DFT results

At the optB86b-vdW on r²SCAN geometries level, vacancy-mediated magnesium diffusion in ruthenium monoaluminide in Pm-3m, no. 221 (occupying the Al lattice site, associated with a missing Al atom) (remark: the same calculation in r2SCAN missed its lab check; a structure wasn't relaxed in its final electronic state; an upper bound; the vacancy wasn't relaxed in its final electronic state) shows an E_a for diffusion at constant c_v of 2.96 eV.